transition-state theory on ωB97M(2)//PBE0-D3(BJ) predicts that the gas-phase reaction ZrCp2Cl2 + HF → ZrCp2FCl + HCl (remark: not checked against measurements; the barrier from the reactants' complex may be much higher) has a log10(k′/s⁻¹), with k′ the pseudo-first-order rate constant at 100 Pa co-reactant and 200 °C of 0.1, a log10(k′/s⁻¹), with k′ the pseudo-first-order rate constant at 100 Pa co-reactant and 300 °C of 0.5 and a log10(k′/s⁻¹), with k′ the pseudo-first-order rate constant at 100 Pa co-reactant and 400 °C of 0.7.
transition-state theory on ωB97M-V//PBE0-D3(BJ) predicts that the gas-phase reaction Zr(OEt)4 + H2S → Zr(OEt)3(SH) + EtOH (remark: not checked against measurements; the saddle lies below the separated products; the barrier from the reactants' complex may be much higher) has a log10(k′/s⁻¹), with k′ the pseudo-first-order rate constant at 100 Pa co-reactant and 200 °C of 0.4, a log10(k′/s⁻¹), with k′ the pseudo-first-order rate constant at 100 Pa co-reactant and 300 °C of 0.7 and a log10(k′/s⁻¹), with k′ the pseudo-first-order rate constant at 100 Pa co-reactant and 400 °C of 0.9.
transition-state theory on r2SCAN-D4//PBE0-D3(BJ) predicts that the gas-phase reaction HfH4 + NH3 → HfH3(NH2) + H2 (remark: not checked against measurements; the reactants first form a complex; the barrier from the reactants' complex may be much higher; at the collision or kT/h limit) has a log10(k′/s⁻¹), with k′ the pseudo-first-order rate constant at 100 Pa co-reactant and 200 °C of 7.0, a log10(k′/s⁻¹), with k′ the pseudo-first-order rate constant at 100 Pa co-reactant and 300 °C of 6.9 and a log10(k′/s⁻¹), with k′ the pseudo-first-order rate constant at 100 Pa co-reactant and 400 °C of 6.9.
transition-state theory on r2SCAN-D4//PBE0-D3(BJ) gives the gas-phase reaction Y(iPr-amd)3 + H2O → Y(OH)(iPr-amd)2 + HiPr-amd (iPr-amd: N,N'-diisopropylacetamidinato) (remark: not checked against measurements; the saddle lies below the separated products; the reactants first form a complex; the barrier from the reactants' complex may be much higher) a log10(k′/s⁻¹), with k′ the pseudo-first-order rate constant at 100 Pa co-reactant and 200 °C of 6.3, a log10(k′/s⁻¹), with k′ the pseudo-first-order rate constant at 100 Pa co-reactant and 300 °C of 6.6 and a log10(k′/s⁻¹), with k′ the pseudo-first-order rate constant at 100 Pa co-reactant and 400 °C of 5.8.
transition-state theory on PBE0-D3(BJ) predicts that the gas-phase reaction WOCl4 + H2O → WOCl3(OH) + HCl (remark: not checked against measurements; the barrier from the reactants' complex may be much higher) has a log10(k′/s⁻¹), with k′ the pseudo-first-order rate constant at 100 Pa co-reactant and 200 °C of 0.6, a log10(k′/s⁻¹), with k′ the pseudo-first-order rate constant at 100 Pa co-reactant and 300 °C of 1.0 and a log10(k′/s⁻¹), with k′ the pseudo-first-order rate constant at 100 Pa co-reactant and 400 °C of 1.3.
transition-state theory on CCSD(T)//PBE0-D3(BJ) predicts that the gas-phase reaction AlF3 + H2S → AlF2(SH) + HF (remark: not checked against measurements; the saddle lies below the separated products; the barrier from the reactants' complex may be much higher) has a log10(k′/s⁻¹), with k′ the pseudo-first-order rate constant at 100 Pa co-reactant and 200 °C of -0.2, a log10(k′/s⁻¹), with k′ the pseudo-first-order rate constant at 100 Pa co-reactant and 300 °C of 1.1 and a log10(k′/s⁻¹), with k′ the pseudo-first-order rate constant at 100 Pa co-reactant and 400 °C of 2.0.
transition-state theory on r2SCAN-D4//PBE0-D3(BJ) gives the gas-phase reaction Al(NEt2)3 + NH3 → Al(NH2)(NEt2)2 + HNEt2 (remark: not checked against measurements; the saddle lies below the separated products; the reactants first form a complex; the barrier from the reactants' complex may be much higher) a log10(k′/s⁻¹), with k′ the pseudo-first-order rate constant at 100 Pa co-reactant and 200 °C of 5.8, a log10(k′/s⁻¹), with k′ the pseudo-first-order rate constant at 100 Pa co-reactant and 300 °C of 5.1 and a log10(k′/s⁻¹), with k′ the pseudo-first-order rate constant at 100 Pa co-reactant and 400 °C of 4.6.
transition-state theory on PBE0-D3(BJ) gives the gas-phase reaction Cr(acac)3 + H2O → Cr(OH)(acac)2 + Hacac (acac: acetylacetonato) (remark: not checked against measurements; the saddle lies below the separated products; the barrier from the reactants' complex may be much higher) a log10(k′/s⁻¹), with k′ the pseudo-first-order rate constant at 100 Pa co-reactant and 200 °C of -7.2, a log10(k′/s⁻¹), with k′ the pseudo-first-order rate constant at 100 Pa co-reactant and 300 °C of -5.4 and a log10(k′/s⁻¹), with k′ the pseudo-first-order rate constant at 100 Pa co-reactant and 400 °C of -4.1.
transition-state theory on ωB97M-V//PBE0-D3(BJ) gives the gas-phase reaction Ir(hfac)(C2H4)2 + H2 → IrH(C2H4)2 + Hhfac (hfac: hexafluoroacetylacetonato) (remark: not checked against measurements; the saddle lies below the separated products; oxidative addition wasn't searched) a log10(k′/s⁻¹), with k′ the pseudo-first-order rate constant at 100 Pa co-reactant and 200 °C of -7.6, a log10(k′/s⁻¹), with k′ the pseudo-first-order rate constant at 100 Pa co-reactant and 300 °C of -5.4 and a log10(k′/s⁻¹), with k′ the pseudo-first-order rate constant at 100 Pa co-reactant and 400 °C of -4.0.
transition-state theory on CCSD(T)//PBE0-D3(BJ) predicts that the gas-phase reaction Si2H6 + HF → SiH2(SiH3)F + H2 (remark: not checked against measurements; the barrier from the reactants' complex may be much higher) has a log10(k′/s⁻¹), with k′ the pseudo-first-order rate constant at 100 Pa co-reactant and 200 °C of -11.9, a log10(k′/s⁻¹), with k′ the pseudo-first-order rate constant at 100 Pa co-reactant and 300 °C of -9.1 and a log10(k′/s⁻¹), with k′ the pseudo-first-order rate constant at 100 Pa co-reactant and 400 °C of -7.2.
transition-state theory on ωB97M-V//PBE0-D3(BJ) predicts that the gas-phase reaction Mo(NtBu)2(StBu)2 + H2 → Mo(NtBu)2H(StBu) + tBuSH (remark: not checked against measurements) has a log10(k′/s⁻¹), with k′ the pseudo-first-order rate constant at 100 Pa co-reactant and 200 °C of -10.7, a log10(k′/s⁻¹), with k′ the pseudo-first-order rate constant at 100 Pa co-reactant and 300 °C of -8.1 and a log10(k′/s⁻¹), with k′ the pseudo-first-order rate constant at 100 Pa co-reactant and 400 °C of -6.3.
transition-state theory on ωB97M(2)//PBE0-D3(BJ) predicts that the gas-phase reaction ZnH2 + HF → ZnHF + H2 (remark: not checked against measurements; the barrier from the reactants' complex may be much higher) has a log10(k′/s⁻¹), with k′ the pseudo-first-order rate constant at 100 Pa co-reactant and 200 °C of 0.4, a log10(k′/s⁻¹), with k′ the pseudo-first-order rate constant at 100 Pa co-reactant and 300 °C of 1.1 and a log10(k′/s⁻¹), with k′ the pseudo-first-order rate constant at 100 Pa co-reactant and 400 °C of 1.6.
transition-state theory on r2SCAN-D4//ωB97M-V gives the gas-phase reaction TaI5 + NH3 → TaI4(NH2) + HI (remark: not checked against measurements; the barrier from the reactants' complex may be much higher) a log10(k′/s⁻¹), with k′ the pseudo-first-order rate constant at 100 Pa co-reactant and 200 °C of -0.2, a log10(k′/s⁻¹), with k′ the pseudo-first-order rate constant at 100 Pa co-reactant and 300 °C of 0.3 and a log10(k′/s⁻¹), with k′ the pseudo-first-order rate constant at 100 Pa co-reactant and 400 °C of 0.6.
transition-state theory on PBE0-D3(BJ)//ωB97M-V predicts that the gas-phase reaction Y(MeCp)3 + HF → Y(MeCp)2F + MeCpH (remark: not checked against measurements; the reactants first form a complex; the barrier from the reactants' complex may be much higher) has a log10(k′/s⁻¹), with k′ the pseudo-first-order rate constant at 100 Pa co-reactant and 300 °C of 6.6 and a log10(k′/s⁻¹), with k′ the pseudo-first-order rate constant at 100 Pa co-reactant and 400 °C of 6.1.
transition-state theory on CCSD(T)//PBE0-D3(BJ) gives the gas-phase reaction SiMe(NMe2)3 + HF → SiF(NMe2)3 + CH4 (remark: not checked against measurements; the barrier from the reactants' complex may be much higher) a log10(k′/s⁻¹), with k′ the pseudo-first-order rate constant at 100 Pa co-reactant and 200 °C of -15.8, a log10(k′/s⁻¹), with k′ the pseudo-first-order rate constant at 100 Pa co-reactant and 300 °C of -12.7 and a log10(k′/s⁻¹), with k′ the pseudo-first-order rate constant at 100 Pa co-reactant and 400 °C of -10.5.
transition-state theory on ωB97M-V//PBE0-D3(BJ) predicts that the gas-phase reaction Ru(EtCp)(dmpd) + HF → Ru(EtCp)F + Hdmpd (dmpd: 2,4-dimethylpentadienyl) (remark: not checked against measurements; the saddle lies below the separated products; unsure, as CCSD(T) disagrees; the barrier from the reactants' complex may be much higher) has a log10(k′/s⁻¹), with k′ the pseudo-first-order rate constant at 100 Pa co-reactant and 200 °C of -6.4, a log10(k′/s⁻¹), with k′ the pseudo-first-order rate constant at 100 Pa co-reactant and 300 °C of -4.0 and a log10(k′/s⁻¹), with k′ the pseudo-first-order rate constant at 100 Pa co-reactant and 400 °C of -3.0.
transition-state theory on CCSD(T)//PBE0-D3(BJ) predicts that the gas-phase reaction ZrCl4 + NH3 → ZrCl3(NH2) + HCl (remark: not checked against measurements; the saddle lies below the separated products; the barrier from the reactants' complex may be much higher) has a log10(k′/s⁻¹), with k′ the pseudo-first-order rate constant at 100 Pa co-reactant and 200 °C of -4.9, a log10(k′/s⁻¹), with k′ the pseudo-first-order rate constant at 100 Pa co-reactant and 300 °C of -3.4 and a log10(k′/s⁻¹), with k′ the pseudo-first-order rate constant at 100 Pa co-reactant and 400 °C of -2.4.
transition-state theory on r2SCAN-D4//PBE0-D3(BJ) gives the gas-phase reaction PtMe2(cod) + HF → PtMeF(cod) + CH4 (cod: 1,5-cyclooctadiene) (remark: not checked against measurements; the barrier from the reactants' complex may be much higher) a log10(k′/s⁻¹), with k′ the pseudo-first-order rate constant at 100 Pa co-reactant and 200 °C of -4.4, a log10(k′/s⁻¹), with k′ the pseudo-first-order rate constant at 100 Pa co-reactant and 300 °C of -3.2 and a log10(k′/s⁻¹), with k′ the pseudo-first-order rate constant at 100 Pa co-reactant and 400 °C of -2.3.
transition-state theory on ωB97M(2)//PBE0-D3(BJ) predicts that the gas-phase reaction CoCl2(tmeda) + SiH4 → CoHCl(tmeda) + SiH3Cl (tmeda: tetramethylethylenediamine) (remark: not checked against measurements; oxidative addition wasn't searched) has a log10(k′/s⁻¹), with k′ the pseudo-first-order rate constant at 100 Pa co-reactant and 200 °C of -10.8, a log10(k′/s⁻¹), with k′ the pseudo-first-order rate constant at 100 Pa co-reactant and 300 °C of -8.5 and a log10(k′/s⁻¹), with k′ the pseudo-first-order rate constant at 100 Pa co-reactant and 400 °C of -6.9.
transition-state theory on ωB97M(2)//PBE0-D3(BJ) gives the gas-phase reaction Ti(NEtMe)4 + HF → TiF(NEtMe)3 + HNEtMe (remark: not checked against measurements; the reactants first form a complex; the barrier from the reactants' complex may be much higher) a log10(k′/s⁻¹), with k′ the pseudo-first-order rate constant at 100 Pa co-reactant and 200 °C of 5.7, a log10(k′/s⁻¹), with k′ the pseudo-first-order rate constant at 100 Pa co-reactant and 300 °C of 5.0 and a log10(k′/s⁻¹), with k′ the pseudo-first-order rate constant at 100 Pa co-reactant and 400 °C of 4.5.
transition-state theory on PBE0-D3(BJ) gives the gas-phase reaction Bi(OtBu)3 + H2O → Bi(OH)(OtBu)2 + tBuOH (remark: not checked against measurements; the barrier from the reactants' complex may be much higher) a log10(k′/s⁻¹), with k′ the pseudo-first-order rate constant at 100 Pa co-reactant and 200 °C of -0.4, a log10(k′/s⁻¹), with k′ the pseudo-first-order rate constant at 100 Pa co-reactant and 300 °C of 0.0 and a log10(k′/s⁻¹), with k′ the pseudo-first-order rate constant at 100 Pa co-reactant and 400 °C of 0.2.
transition-state theory on PBE0-D3(BJ) predicts that the gas-phase reaction ZnCl2 + H2S → ZnCl(SH) + HCl (remark: not checked against measurements; the saddle lies below the separated products; the barrier from the reactants' complex may be much higher) has a log10(k′/s⁻¹), with k′ the pseudo-first-order rate constant at 100 Pa co-reactant and 200 °C of 1.8, a log10(k′/s⁻¹), with k′ the pseudo-first-order rate constant at 100 Pa co-reactant and 300 °C of 2.1 and a log10(k′/s⁻¹), with k′ the pseudo-first-order rate constant at 100 Pa co-reactant and 400 °C of 2.4.
transition-state theory on ωB97M-V//PBE0-D3(BJ) predicts that the gas-phase reaction Rh(iPr-amd)(C2H4)2 + H2 → RhH(C2H4)2 + HiPr-amd (iPr-amd: N,N'-diisopropylacetamidinato) (remark: not checked against measurements; the saddle lies below the separated products; oxidative addition wasn't searched) has a log10(k′/s⁻¹), with k′ the pseudo-first-order rate constant at 100 Pa co-reactant and 200 °C of -4.7, a log10(k′/s⁻¹), with k′ the pseudo-first-order rate constant at 100 Pa co-reactant and 300 °C of -3.3 and a log10(k′/s⁻¹), with k′ the pseudo-first-order rate constant at 100 Pa co-reactant and 400 °C of -2.3.
transition-state theory on CCSD(T)//PBE0-D3(BJ) predicts that the gas-phase reaction InMe2Cl + NH3 → InMeCl(NH2) + CH4 (remark: not checked against measurements; the barrier from the reactants' complex may be much higher) has a log10(k′/s⁻¹), with k′ the pseudo-first-order rate constant at 100 Pa co-reactant and 200 °C of -7.4, a log10(k′/s⁻¹), with k′ the pseudo-first-order rate constant at 100 Pa co-reactant and 300 °C of -5.6 and a log10(k′/s⁻¹), with k′ the pseudo-first-order rate constant at 100 Pa co-reactant and 400 °C of -4.3.
transition-state theory on PBE0-D3(BJ) predicts that the gas-phase reaction Ru(hfac)2 + H2O → Ru(OH)(hfac) + Hhfac (hfac: hexafluoroacetylacetonato) (remark: not checked against measurements; the saddle lies below the separated products; a ground state's spin is unsure; a lower saddle may have been missed; the barrier from the reactants' complex may be much higher) has a log10(k′/s⁻¹), with k′ the pseudo-first-order rate constant at 100 Pa co-reactant and 200 °C of -11.4, a log10(k′/s⁻¹), with k′ the pseudo-first-order rate constant at 100 Pa co-reactant and 300 °C of -9.0 and a log10(k′/s⁻¹), with k′ the pseudo-first-order rate constant at 100 Pa co-reactant and 400 °C of -7.2.
transition-state theory on r2SCAN-D4//PBE0-D3(BJ) predicts that the gas-phase reaction Si(nPr)(OMe)3 + NH3 → Si(NH2)(OMe)3 + C3H8 (remark: not checked against measurements; the barrier from the reactants' complex may be much higher) has a log10(k′/s⁻¹), with k′ the pseudo-first-order rate constant at 100 Pa co-reactant and 200 °C of -20.4, a log10(k′/s⁻¹), with k′ the pseudo-first-order rate constant at 100 Pa co-reactant and 300 °C of -16.6 and a log10(k′/s⁻¹), with k′ the pseudo-first-order rate constant at 100 Pa co-reactant and 400 °C of -13.8.
transition-state theory on CCSD(T)//PBE0-D3(BJ) predicts that the gas-phase reaction MoO2Cl2 + HF → MoO2FCl + HCl (remark: not checked against measurements; the barrier from the reactants' complex may be much higher) has a log10(k′/s⁻¹), with k′ the pseudo-first-order rate constant at 100 Pa co-reactant and 200 °C of -2.4, a log10(k′/s⁻¹), with k′ the pseudo-first-order rate constant at 100 Pa co-reactant and 300 °C of -1.5 and a log10(k′/s⁻¹), with k′ the pseudo-first-order rate constant at 100 Pa co-reactant and 400 °C of -0.9.
transition-state theory on r2SCAN-D4//PBE0-D3(BJ) gives the gas-phase reaction LaCp3 + H2O → LaCp2(OH) + CpH (remark: not checked against measurements; the saddle lies below the separated products; the barrier from the reactants' complex may be much higher) a log10(k′/s⁻¹), with k′ the pseudo-first-order rate constant at 100 Pa co-reactant and 200 °C of 1.6, a log10(k′/s⁻¹), with k′ the pseudo-first-order rate constant at 100 Pa co-reactant and 300 °C of 1.9 and a log10(k′/s⁻¹), with k′ the pseudo-first-order rate constant at 100 Pa co-reactant and 400 °C of 2.1.
transition-state theory on r2SCAN-D4//PBE0-D3(BJ) gives the gas-phase reaction TaBr5 + H2S → TaBr4(SH) + HBr (remark: not checked against measurements; the saddle lies below the separated products; the barrier from the reactants' complex may be much higher) a log10(k′/s⁻¹), with k′ the pseudo-first-order rate constant at 100 Pa co-reactant and 200 °C of 0.2, a log10(k′/s⁻¹), with k′ the pseudo-first-order rate constant at 100 Pa co-reactant and 300 °C of 0.6 and a log10(k′/s⁻¹), with k′ the pseudo-first-order rate constant at 100 Pa co-reactant and 400 °C of 0.8.
transition-state theory on ωB97M(2)//PBE0-D3(BJ) predicts that the gas-phase reaction Hf(NEtMe)4 + H2O → Hf(NEtMe)3(OH) + HNEtMe (remark: not checked against measurements; the reactants first form a complex; the barrier from the reactants' complex may be much higher) has a log10(k′/s⁻¹), with k′ the pseudo-first-order rate constant at 100 Pa co-reactant and 200 °C of 3.6, a log10(k′/s⁻¹), with k′ the pseudo-first-order rate constant at 100 Pa co-reactant and 300 °C of 3.3 and a log10(k′/s⁻¹), with k′ the pseudo-first-order rate constant at 100 Pa co-reactant and 400 °C of 3.1.
transition-state theory on PBE0-D3(BJ) gives the gas-phase reaction Hf(NEtMe)4 + HF → HfF(NEtMe)3 + HNEtMe (remark: not checked against measurements; the reactants first form a complex; a lower saddle may have been missed; the barrier from the reactants' complex may be much higher) a log10(k′/s⁻¹), with k′ the pseudo-first-order rate constant at 100 Pa co-reactant and 300 °C of 6.6 and a log10(k′/s⁻¹), with k′ the pseudo-first-order rate constant at 100 Pa co-reactant and 400 °C of 5.9.
transition-state theory on r2SCAN-D4//PBE0-D3(BJ) gives the gas-phase reaction Ti(OEt)4 + H2O → Ti(OH)(OEt)3 + EtOH (remark: not checked against measurements; the saddle lies below the separated products; the barrier from the reactants' complex may be much higher) a log10(k′/s⁻¹), with k′ the pseudo-first-order rate constant at 100 Pa co-reactant and 200 °C of 1.1, a log10(k′/s⁻¹), with k′ the pseudo-first-order rate constant at 100 Pa co-reactant and 300 °C of 1.2 and a log10(k′/s⁻¹), with k′ the pseudo-first-order rate constant at 100 Pa co-reactant and 400 °C of 1.3.